DFT results

formula	theory	remark	result
InP/Al0.25Ga0.75As0.5Sb0.5 on InP(001)	HSE06 + spin-orbit coupling	-	electron barrier from the first layer into the second 0.379 eV; hole barrier from the first layer into the second -0.704 eV; computed first layer's gap 1.384 eV; computed second layer's gap 1.060 eV
TiSi2(111) [Fddd]/BaMg2As2(0001) [P-3m1]	r2SCAN+rVV10 with HSE06 band edges	this method failed a lab check: a barrier's change between two metals on one substrate	electron barrier 0.50 eV; hole barrier 1.08 eV